First-principles data

compound; case; method; remark; result
FE Hf₀.₅Zr₀.₅O₂(111) (Pca2_1) between (111)-oriented rhodium plates with no voltage across them; thickness: 8 cation planes, alloy: ordered, electrodes: fcc Rh strained to the film, model: abrupt single-domain, P reference: cubic fluorite, plane numbering: along P; r²SCAN+rVV10; not checked against measurements; "average cation Bader charge in cation layer 7 2.67 e; average cation Bader charge in cation layer 8 2.54 e"
ferroelectric Pca2_1 Hf₀.₅Zr₀.₅O₂(001) film sandwiched between W(110) electrodes under short-circuit conditions; 8 cation planes thick, ordered alloy, bcc W strained to fit the film, abrupt single-domain model, polarization counted from cubic fluorite, with 1 O removed for each outermost cation at its top interface, polarized toward the top interface, planes counted from the interface that the polarization points away from; r²SCAN+rVV10; not checked against measurements; "average cation Bader charge in cation layer 7 2.64 e; average cation Bader charge in cation layer 8 1.89 e"
MFM capacitor at 0 V (ferroelectric: tetragonal P4mm PbTiO₃ (001), both electrodes: Pt (001)); 17 cation planes thick, ending in PbO, at -3% biaxial strain, fcc Pt strained to fit the film, abrupt single-domain model, planes counted from the interface that the polarization points away from; r²SCAN+rVV10; not checked against measurements; "average cation Bader charge in cation layer 7 1.43 e; average cation Bader charge in cation layer 8 2.26 e; average cation Bader charge in cation layer 9 1.43 e; average cation Bader charge in cation layer 10 2.26 e; average cation Bader charge in cation layer 11 1.43 e; average cation Bader charge in cation layer 12 2.26 e"
ferroelectric Pca2_1 Hf₀.₅Zr₀.₅O₂(001) film sandwiched between Mo(110) electrodes under short-circuit conditions; 8 cation planes thick, ordered alloy, bcc Mo strained to fit the film, abrupt single-domain model, polarization counted from cubic fluorite, with 1/6 O added for each outermost cation at its top interface, polarized toward the top interface, planes counted from the interface that the polarization points away from; r²SCAN+rVV10; not checked against measurements; "average cation Bader charge in cation layer 7 2.66 e; average cation Bader charge in cation layer 8 2.34 e"